Calculated properties

Cu₅Pd₂Rh (I4/mmm, tetragonal) was studied in r²SCAN, where its net spin moment equals 0.0 μB per atom. U(C₂O₄)₂·2H₂O (C2/c, monoclinic) was studied in r²SCAN+rVV10, where its net spin moment equals 0.1 μB per atom. CeRb₃S₆U₂ (C2/m, monoclinic) was studied in r²SCAN+rVV10, where its net spin moment equals 0.6 μB per atom. Cl₆CsNp (R3̄m, rhombohedral) was studied in r²SCAN+U, where its net spin moment equals 0.0 μB per atom. NpRb₂ScSe₄ (P2/m, monoclinic) was studied in r²SCAN+rVV10, where its net spin moment equals 0.0 μB per atom. Mn₂Pt₉Zn (P4/mmm, tetragonal) was studied in r²SCAN, where its net spin moment equals 0.7 μB per atom. Sr2Mn2CuAs2O2 (I-4m2) was studied in r²SCAN, where its net spin moment equals 0.0 μB per atom. Co₃GaMn₂ (P3̄m1, trigonal) was studied in r²SCAN, where its net spin moment equals 0.0 μB per atom. Within r²SCAN, TlMn3S5 (P-1) is found to have a net spin moment of 0.0 μB per atom. Within r²SCAN, CoNiSnZr (F4̄3m, cubic) is found to have a net spin moment of 0.0 μB per atom. Pa₂PuS₆ (C2/m, monoclinic) was studied in r²SCAN+rVV10, where its net spin moment equals 0.7 μB per atom. Within r²SCAN+rVV10, FeTaTe4 (Pmn21) is found to have a net spin moment of 0.0 μB per atom. Within r²SCAN+U, farringtonite-type Co₃O₈P₂ is found to have a net spin moment of 0.0 μB per atom. Within r²SCAN, Cr₃FeZr₂ (C2/m, monoclinic) is found to have a net spin moment of 0.0 μB per atom. Within r²SCAN+U, BaMn₂O₁₁Ru₄ (C2/c, monoclinic) is found to have a net spin moment of 0.1 μB per atom. Within r²SCAN, Mg₂Sc₄Y (Cmmm, orthorhombic) is found to have a net spin moment of 0.0 μB per atom.